DFT results

| Compound | Space group | Theory | Result |
|---|---|---|---|
| ScHf3N4 | No. 221 | DFT-r2SCAN | RMS Fermi velocity v_F,rms 10.65 10⁵ m/s; plasma frequency along the a axis 8.01 eV; ω_p,b 8.01 eV; plasma frequency ω_p along c 8.01 eV |
| PaRuGe | P21/m | DFT-r2SCAN | RMS Fermi velocity v_F,rms 2.20 10⁵ m/s |